First-principles data

## SrGePN3 [#166]
DFT-r2SCAN results
net magnetic moment μ: 0.0 Bohr magnetons per atom

## Al2AgNaS4 [#7]
r2SCANh results
net magnetic moment μ: 0.0 Bohr magnetons per atom

## Li2FeP4O12 [Pnma]
DFT-HSE06 results
mean atomic volume: 12 A^3/atom

## Li2MnN2 [P42/nmc], (112) surface
DFT-r2SCAN results
surface energy σ: 0.3 J/m^2

## CaSiO3 [P21/m], (11-1) surface
DFT-r2SCAN results
surface energy σ: 0.5 J/m^2

## Cr4GdNaS8 [#31]
DFT-r2SCAN results
remark: the magnetic order is undecided
net magnetic moment μ: 0.4 Bohr magnetons per atom

## Ni11S24 [#10], double counting: fixed, kelvin: 600
PBEsol+DMFT at 600 K with a fixed double counting, paramagnetic results
PM-state E_gap (DMFT): 0.0 eV
ratio of the DMFT effective mass to the band mass: 1.90
Sommerfeld coefficient γ per formula unit from DMFT: 120.2 mJ/(mol K²)
largest long-lived local moment along one axis in paramagnetic DMFT: 0.50 μ_B
maximum instantaneous local moment along a single axis (DMFT): 1.14 μ_B

## Y2Ni2O5 [Pmc21]
r2SCAN+U results
net magnetic moment μ: 0.0 Bohr magnetons per atom

## Nb2LiO4 [#58]
DFT-r2SCAN results
theoretical band gap: 0.0 eV

## CaIn3Ge4 [P-3m1]
DFT-r2SCAN results
E_form: -0.1 eV/atom

## SrY2NiO5 [Pbcm]
r2SCAN+U results
E_form: -3.0 eV/atom

## AlInMgSiS6 [#144]
DFT-r2SCAN results
modulus of rigidity (G): 18 GPa
modulus of elasticity: 46 GPa

## CdPt2Th2 [#127]
DFT-r2SCAN results
modulus of rigidity (G): 38 GPa
modulus of elasticity: 102 GPa

## Zr3SrN3S2F [#38]
DFT-HSE06 results
theoretical band gap: 2.2 eV

## Th4Cr3N8 [#139]
DFT-PBEsol results
net magnetic moment μ: 0.0 Bohr magnetons per atom

## In2TeSe5 [#18]
r2SCAN+rVV10 results
E_form: -0.3 eV/atom

## AlSc2LaBa2O8 [#26]
DFT-r2SCAN results
mean atomic volume: 14 A^3/atom

## ZrCuLaN2 [#12]
the learned potential PET-MAD, at its own relaxed structure and not DFT's results
equilibrium volume predicted by a machine-learned interatomic potential: 14.29 A^3/atom
ML-potential energy of formation for structures optimised with the same potential: -1.340 eV/atom
ML-potential decomposition energy (negative if stable, all structures relaxed with the same potential): 91 meV atom⁻¹

## Zn2Ru4Mn2Mo2TiSb [#139]
DFT-r2SCAN results
energy of the lowest non-ferromagnetic order relative to the ferromagnetic state: -6 meV per magnetic atom

## AgCoAs [#189]
r2SCAN+rVV10 results
site magnetic moment (max.): 1.34 μ_B
volume magnetization μ_0M: 0.00 T
magnitude of the spin polarisation P at the Fermi energy: 0.00 %
energy of the lowest non-ferromagnetic order relative to the ferromagnetic state: -35 meV per magnetic atom

## Sn3Sb2Se3 [#221]
r2SCAN+rVV10 results
modulus of rigidity (G): 23 GPa
modulus of elasticity: 61 GPa

## InMg3N3 [#162]
DFT-r2SCAN results
net magnetic moment μ: 0.0 Bohr magnetons per atom

## Cs23Ti12O35 [P1]
r2SCAN+U results
remark: the magnetic order is undecided
site magnetic moment (max.): 0.37 μ_B
volume magnetization μ_0M: 0.01 T
energy of the lowest non-ferromagnetic order relative to the ferromagnetic state: 0.0 meV per magnetic atom

## SnHfSrS5 [#74]
DFT-r2SCAN results
mass density: 4.94 g/cm3
energy above the lowest-energy combination of other phases: 195 meV atom⁻¹
crystal binding energy relative to isolated atoms: 4.57 eV/atom